Task: estimate the r²SCAN+rVV10 with HSE06 band edges result for a film of cubic GeTe (110) on γ-Mg2GeO4 (110).
Answer: Ev(film) - Ev(substrate) 3.84 eV and Ec(film) - Ec(substrate) -1.13 eV

Task: estimate the r²SCAN+rVV10 with HSE06 band edges result for a film of rhombohedral Sb2Te3 (0001) on cubic BeSe (110).
Answer: Ev(film) - Ev(substrate) 1.65 eV and Ec(film) - Ec(substrate) -1.47 eV

Task: estimate the r²SCAN+rVV10 with HSE06 band edges result for R3m CsGeI3(11-20) on Fm-3m RbI(110).
Answer: Ev(film) - Ev(substrate) 1.42 eV and Ec(film) - Ec(substrate) -2.12 eV

Task: estimate the r²SCAN+rVV10 with HSE06 band edges result for a film of hexagonal InGaO3 (11-20) on monoclinic Al2O3 (100).
Answer: Ev(film) - Ev(substrate) -0.264 eV and Ec(film) - Ec(substrate) -3.60 eV

Task: estimate the r²SCAN+rVV10 with HSE06 band edges result for R3m InSe(0001) on I41/a ZrGeO4(001).
Answer: Ev(film) - Ev(substrate) 3.09 eV and Ec(film) - Ec(substrate) -1.61 eV

Q: What does r²SCAN+rVV10 with HSE06 band edges give for a film of orthorhombic Ba2ZnSb2 (110) on rhombohedral Bi2Se3 (0001)?
A: The Ev(film) - Ev(substrate) is 1.12 eV and the Ec(film) - Ec(substrate) is 1.52 eV.

Q: What does r²SCAN+rVV10 with HSE06 band edges give for a film of tetragonal WO3 (001) on cubic LaN (100)?
A: The Ev(film) - Ev(substrate) is -1.92 eV and the Ec(film) - Ec(substrate) is -0.894 eV.

Q: What does r²SCAN+rVV10 with HSE06 band edges give for a film of tetragonal InGaP2 (001) [zincblende (100)] on rock-salt NiO (100)?
A: The Ev(film) - Ev(substrate) is 1.31 eV and the Ec(film) - Ec(substrate) is -1.53 eV.

Task: estimate the r²SCAN+rVV10 with HSE06 band edges result for a film of orthorhombic YF3 (010) on cubic ScNiSb (110).
Answer: Ev(film) - Ev(substrate) -7.28 eV and Ec(film) - Ec(substrate) 2.68 eV

Task: estimate the r²SCAN+rVV10 with HSE06 band edges result for a film of InSe (0001) [P63/mmc] on orthorhombic SiS2 (100).
Answer: Ev(film) - Ev(substrate) 1.22 eV and Ec(film) - Ec(substrate) -1.53 eV

Task: estimate the r²SCAN+rVV10 with HSE06 band edges result for a film of cubic RbHgF3 (110) on tetragonal SnO2 (100).
Answer: Ev(film) - Ev(substrate) 1.37 eV and Ec(film) - Ec(substrate) 0.744 eV

Task: estimate the r²SCAN+rVV10 with HSE06 band edges result for a film of hexagonal InGaO3 (0001) on hexagonal ZnO (11-20), coincidence cell 3.
Answer: Ev(film) - Ev(substrate) -0.836 eV and Ec(film) - Ec(substrate) -0.0603 eV

Q: What does r²SCAN+rVV10 with HSE06 band edges give for a film of cubic La2Hf2O7 (110) on tetragonal CuGaSe2 (110)?
A: The Ev(film) - Ev(substrate) is -2.62 eV and the Ec(film) - Ec(substrate) is 1.92 eV.

Task: estimate the r²SCAN+rVV10 with HSE06 band edges result for a film of orthorhombic perovskite KNbO3 (100) on tetragonal BaTiO3 (100).
Answer: Ev(film) - Ev(substrate) -0.655 eV and Ec(film) - Ec(substrate) -0.649 eV

Q: What does r²SCAN+rVV10 with HSE06 band edges give for P3121 BaZnO2(01-12) on P-4m2 AlGaAs2(100) [zincblende (110)]?
A: The Ev(film) - Ev(substrate) is -1.70 eV and the Ec(film) - Ec(substrate) is 0.528 eV.

Task: estimate the r²SCAN+rVV10 with HSE06 band edges result for a film of matlockite-type PbBrF (001) on hexagonal MoSe2 (0001).
Answer: Ev(film) - Ev(substrate) -2.23 eV and Ec(film) - Ec(substrate) -0.374 eV